Simulation summary

- Zn2Al7 (P-31m): DFT (r2SCAN) c-axis resistivity due to electron-phonon scattering at 300 K 3.562 micro-ohm cm, mean free path l$_e$ of conduction electrons at 300 K 17.55 nm